First-principles data

[r2SCAN+U] V3O6(AsO4) (P-4m2): formation energy = -2.0 eV/atom
[HSE06 hybrid DFT] ordered Mg0.5Hg0.5Te (R3m): theoretical band gap = 1.0 eV
[r2SCAN+rVV10] InSbTe3 (001) surface (P21/m): work function = 5.0 eV
[r2SCAN meta-GGA] CaSc4O6 (131) surface (C2/m): work function = 2.7 eV
[r2SCAN meta-GGA] Al2PN (I-42d): theoretical least direct gap = 2.04 eV
[DFT-LDA] Mg3In (P63/mmc): formation energy = -0.1 eV/atom
[r2SCAN+DMFT at 600 K with a fixed double counting] L12 Ni3Ge (Pm-3m), double counting: fixed, bands: r2scan, kelvin: 600: magnetic ions' share of the states at the poorer edge of the gap by DMFT, taken as 0 if there is no gap or a wide band sets it = 0.00 %
[DFT (PBEsol)] ZrTaN (P4/nmm), (110) surface: work function = 3.8 eV
[r2SCAN meta-GGA] CdGaAlTe4 (I-4): theoretical band gap = 1.7 eV
[diffusion Monte Carlo on cohesion (with LDA's fixed nodes, against r2SCAN)] BaSrSiO4 (P21/m): correction by diffusion Monte Carlo to the cohesive energy = -0.08 eV per atom
[r2SCAN+rVV10] Ga2AlAsS3 (101) surface (Cm) (remark: may be polar): surface energy = 0.7 J/m2
[r2SCAN with the RPA's correction] chalcopyrite CuGaS2, neutral missing copper atom: energy of a vacancy of Cu with the RPA's correction = 0.88 eV
[r2SCAN meta-GGA] V3Ru4Si (R-3m): magnetisation μ0M in r2SCAN = 0.19 T
[r2SCAN meta-GGA] Hf2TlC MAX phase: volume = 18 Å³/atom
[r2SCAN+U] GeV3O9 (P4/ncc): volume = 14 Å³/atom
[r2SCAN meta-GGA] Nowotny–Juza LiZnAs (331) surface: surface energy = 0.6 J/m2
[r2SCAN meta-GGA] MnGaSi (I4/mmm): density = 6.40 g/cm³, energy above competing phases = 122 meV/atom, cohesive energy = 3.69 eV/atom, states at Fermi level = 0.42 per eV per atom
[r2SCAN meta-GGA] Zn2SiSe4 (I-4): net magnetic moment = 0.0 μB/atom
[r2SCAN+rVV10] AgMgGaSe3 (Cm): formation energy = -0.8 eV/atom
[r2SCAN meta-GGA] MgPtBi (F-43m): formation energy = -0.6 eV/atom
[r2SCAN meta-GGA] Ti5GaSn3 (P63/mcm): density = 6.79 g/cm³, energy above competing phases = -62 meV/atom, cohesive energy = 4.47 eV/atom, states at Fermi level = 0.71 per eV per atom
[HSE06 hybrid DFT] Na2AgF4 (P21/c): theoretical least direct gap = 3.67 eV
[r2SCANh] wurtsalt ZnZrN2: theoretical band gap = 3.2 eV
[r2SCAN meta-GGA] Fe3GaSi2 (P6/mmm): bulk modulus = 150 GPa